Computed values

MgHf12In3 in P4/mmm by r2SCAN → average volume per atom 22 Å^3/atom
Y4InC2S in P-6m2 by r2SCAN → L* value 66, colour parameter a* 1, CIELAB b* (+ yellow, − blue) 13, C*_ab 13